Simulation summary

(101) Cu7Ag surface in P4/mmm, top layer a half-occupied layer of Cu, then Cu, Cu, Cu and Ag by r2SCAN → outer atoms move out from slab middle (Cu) -0.29 Å
SrV2O6 (strontium metavanadate) in Pnma, (010)-oriented surface, top layer SrV2O6, then SrV2O6 by r2SCAN → outer atoms move out from slab middle (Sr) -0.05 Å, outer atoms move out from slab middle (V) -0.08 Å
(001) NdFe2Si2 surface in I4/mmm, top layer a half-occupied layer of Nd, then Si by r2SCAN → outer atoms move out from slab middle (Nd) -0.19 Å
TaCoP in Pnma, (210) surface, ending in P over Ta by r2SCAN → outer atoms move out from slab middle (P) 0.03 Å